- diamond cubic Si [Fd-3m], Ge on Si's site next to interstitial Si, net spin 1 μB at charge +1 and 0 μB at charge 0, in a metastable form at charge +1: DD-r2SCAN (remark: it has rearranged away from the named sites; one charge is never the lowest (negative U); one vibration describes it poorly; such values missed their lab check) S_HR in charge state +1, from the geometry of charge state 0 25, ħω_eff, charge state q = +1, along the +1/0 configuration coordinate 11 meV, S_HR in charge state 0, from the geometry of charge state +1 23, ħω_eff, charge state q = 0, along the +1/0 configuration coordinate 14 meV, PL band width W(0 K) for electron capture by the +1 state 0.12 eV
- In-Zn-O in the amorphous phase (In:Zn at. ratio 1:1), In atom (neighbours O at 2.07, 2.07, 2.22 and 2.33 Å; H at 1.89 Å; nearest metal Zn at 3.08 Å; 1.89 Å from the defect) at an O vacancy holding two H (charge 0; as two H on metals; the missing O was bonded to 2 In and 2 Zn; nearest metals Zn at 2.0 Å, In at 2.1 Å, Zn at 2.5 Å, In at 2.7 Å and In at 3.4 Å): LAK ΔSCF on r2SCAN geometries (remark: not checked against measurements; a learned potential made the glass; the structure isn't a minimum in HSE06) XPS chemical shift ΔE_b of the In 3d level relative to its mean in the defect-free film 0.02 eV
- Ge(110) with a monolayer of H (one on each outermost Ge atom), etch step (*Ge)(*GeH)2Ge(NH2) + H2O(g) → (*Ge)(*GeH)Ge(NH2)(OH) + *GeH2 (H2O breaking the Ge-Ge chain bond), 1.36 nm² cell: transition-state theory on RPBE//r2SCAN+rVV10 (remark: r2SCAN+rVV10 missed its lab check on barriers) base-10 logarithm of the reaction rate in s⁻¹ per unoccupied site, starting from the gaseous reactant at 1 Torr and 25 °C -39.4, base-10 logarithm of the reaction rate in s⁻¹ per unoccupied site, starting from the gaseous reactant at 1 Torr and 250 °C -21.8, base-10 logarithm of the reaction rate in s⁻¹ per unoccupied site, starting from the gaseous reactant at 1 Torr and 600 °C -12.4
- α-cristobalite SiO2(101) with 4.9 single silanols per nm², band of the Si-O stretch of O bonded to Hf and Si (mixed with the Hf-O stretch of O bonded to Hf and Si; one mode per cell) at the reacting site after the step O-HfCl3* + tBuOH → O-HfCl2(OtBu)* + HCl (earlier: HfCl4 binds at O-H and loses Cl as HCl), 1.6 nm² cell: rev-vdW-DF2 (remark: not checked against measurements; the product may have lower forms) absolute IR intensity A per cell (E-field perpendicular to the surface) 200 km/mol
- hydroxylated Al₂O₃(0001) of the α phase, with 15.3 bridging OH groups per nm², reaction O-H* + (O)2InMe* → (O)3In* + CH4 (later ligand exchange; following O-H* + InMe3 → O-InMe2* + CH4 and then O-H* + O-InMe2* → (O)2InMe* + CH4; the grafted In is bonded to two O and one OH of the surface), 1.37 nm² cell: HSE06-D3(BJ)//r2SCAN+rVV10 post-reaction slab LUMO (vs. vacuum, any volatile product removed) -1.82 eV
- 2H-tungsten diselenide [P6₃/mmc], defect pair of a Se-site vacancy and an interstitial H atom, 2H polytype, at the measured lattice, charge 0, Cs symmetry, atom: the defect's H, with 2 W as neighbours: r2SCAN meta-GGA largest eigenvalue of the on-site force-constant matrix (all other atoms held fixed) 5.30 eV/Å², second-largest eigenvalue of the single-atom Hessian (all other atoms frozen) 5.04 eV/Å², self-force constant along the softest principal axis with the rest of the lattice frozen 0.66 eV/Å², H − D isotopic difference in harmonic zero-point vibrational energy (ZPVE) 50 meV
- Ga-Zn-O in the amorphous phase (Ga:Zn at. ratio 2:1), Zn atom (bonded to 4 O; 3.24 Å from the defect) at interstitial H (charge -1; as a hydroxyl; nearest metals Ga at 2.5 Å, Zn at 2.5 Å, Ga at 2.5 Å, Ga at 2.7 Å and Ga at 2.8 Å): r2SCAN meta-GGA (remark: such values missed their lab check; a learned potential made the glass; metals trap two of the electrons) C_Q(⁶⁷Zn) 23.0 MHz, η_Q 0.30
- polar orthorhombic (Pca21) Hf₀.₅Zr₀.₅O₂ with Y on 3.12% of the cation sites and P on 3.12% of the cation sites, stress-free, one quasi-random Hf15Zr15YPO64 cell: r2SCAN+rVV10 cell volume per cation 33.77 Å^3, mean polar shift of the anions from ideal fluorite positions 0.257 Å
- In-Ga-O in the amorphous phase (In:Ga at. ratio 2:1), O atom (bonded to 2 In and 1 Ga at 1.86 to 2.11 Å), defect-free, quenched sample 6: HSE06 on r2SCAN geometries (remark: such values missed their lab check; a learned potential made the glass) nuclear quadrupole coupling constant C_Q of ¹⁷O 4.90 MHz
- amorphous In-Ga oxide (In:Ga = 1:2), Ga atom (bonded to 4 O; 3.29 Å from the defect) at an O vacancy (charge 0; the missing O was bonded to 1 In and 2 Ga; nearest metals Ga at 1.5 Å, In at 1.5 Å, Ga at 2.5 Å, Ga at 3.3 Å and In at 3.4 Å): HSE06 on r2SCAN geometries (remark: such values missed their lab check; a learned potential made the glass) ⁷¹Ga quadrupolar coupling constant C_Q 12.6 MHz
- GaAs (gallium arsenide), defect pair of a Ga-on-As antisite defect and As-site O, charge -1, Cs symmetry, atom: the defect's O, with 3 Ga as neighbours: r2SCAN meta-GGA largest eigenvalue of the on-site force-constant matrix (all other atoms held fixed) 8.39 eV/Å², second-largest eigenvalue of the single-atom Hessian (all other atoms frozen) 8.08 eV/Å², self-force constant along the softest principal axis with the rest of the lattice frozen 3.62 eV/Å²
- cubic zinc-blende ZnO with Sn substituted on 4.17% of the cation sites and 4.17% of the cation sites left vacant for charge compensation, stress-free, one quasi-random Zn44Sn2O48 cell: HSE06 on r2SCAN+rVV10 geometries (remark: not checked against measurements) valence band offset relative to the wurtzite phase (anion-aligned) 0.14 eV, ΔCBM vs. wurtzite, anion alignment -0.13 eV
- F⁻-assisted H₂O₂ oxidation of the Si–H bond in SiH₃-H in water, 3 further explicit waters, etchant at 1 mol/L, its parts already together, multistep oxidation: ωB97M-V/SMD//B3LYP-D4 (remark: this method missed its lab check) relative electronic energy of the pre-reactive complex (separated reactants set to zero) -10.9 kJ/mol, E_elec rel. to isolated reactants (TS1, Si-O formation, 2 × H transfer) 39.2 kJ/mol, electronic energy ΔE of the addition intermediate referenced to the free reactants 33.3 kJ/mol, SCF energy of TS2 relative to the separated reactants, H-O bond making, Si-H and O-O bond rupture with H transfer 91.7 kJ/mol, electronic energy of the product complex relative to the isolated reactants -450.9 kJ/mol
- fluorinated bixbyite In2O3(111), with 3.4 F per nm², reaction In* + F* + Hdmae(g) → In(dmae)* + HF(g) (dmae = 2-dimethylaminoethoxide) at a top In atom (originally bonded to 3 O and 3 F), 1.78 nm² cell: RPBE//r2SCAN+rVV10 (remark: not checked against measurements) reaction energy of the ligand's uptake 0.44 eV
- reactant adduct in the vapor-phase protolysis step Ti(OH)₂F₂ + H₂O → Ti(OH)₃F + HF, singlet: ωB97X-D3(BJ) entropy minus the summed entropies of the isolated reactants, all at 1 bar and 298 K -158.9 J/(mol K), Hirshfeld charge of the first reactant fragment -0.18 e
- CHCCCH adsorbed on Rh(100): rev-vdW-DF2 adsorption-induced change in zero-point energy 0.03 eV, q_Bader(ads) -0.54 e, work function change upon adsorption at one adsorbate per 1.16 nm² -0.40 eV, ω_max of the adsorbate (harmonic) 3000 cm^-1